Compound, Symmetry, System, Functional, Remark, Result
interstitial O near the interfaces of SiO2 on 4H-SiC(0001) and (000-1), -, "0.3 Å into the 4H-SiC from interface 1, the Si face, (0001), of 4H-SiC against SiO2, bonded to 1 C + 1 Si at charge 0, bonded to 2 Si at charge -2, Fermi level at the VBM of 4H-SiC, against O2 molecules", HSE06, one site in one model; the defect moves or rebonds away from this site; its depth differs with its charge; not checked against measurements, "ΔE_f, charge state -2 4.06 eV"
ordered Hf0.5Zr0.5O2, "Pc, No. 7", "Sr atom occupying a Hf lattice site neighboring a Si atom occupying a Hf lattice site, defect with net charge -2 in the polar orthorhombic polymorph, (001) planes occupied alternately by hafnium and zirconium", r²SCAN, -, "Q_O (Bader, single atom at r = 3.3 Å from the defect centre) -1.50 e; Q_O (Bader, single atom at r = 3.5 Å from the defect centre) -1.31 e; Q_O (Bader, single atom at r = 3.7 Å from the defect centre) -1.28 e; Q_O (Bader, single atom at r = 3.8 Å from the defect centre) -1.32 e; Q_O (Bader, single atom at r = 4.0 Å from the defect centre) -1.33 e; Q_O (Bader, single atom at r = 4.1 Å from the defect centre) -1.35 e"
cleavage of CH3CH2CH2* into CH3CHCH2* and H* on Al/Cu-terminated η2-CuAl(001) (setting with b shortest and a longest), -, -, rev-vdW-DF2, not checked against measurements, reaction energy for separately adsorbed reactants and products 0.17 eV
reaction Rh(CH2CHCHCH2)(Cp)* + O* → Rh(CH2CHCHCH)(Cp)* + OH* on Rh(111) precovered with 10.2 O per nm², -, 1.57 nm² surface supercell, harmonic transition-state theory on RPBE//rev-vdW-DF2, "an adsorbate's ring lies on the surface, and has nearly left its metal; only an estimate, as no saddle converged; may be too fast, as any rise to the separated fragments isn't counted", "common logarithm of the rate constant of the forward reaction in s⁻¹ per site, at 200 °C and unit coverages 13.0; common logarithm of the rate constant of the forward reaction in s⁻¹ per site, at 300 °C and unit coverages 13.1; common logarithm of the rate constant of the forward reaction in s⁻¹ per site, at 400 °C and unit coverages 13.1"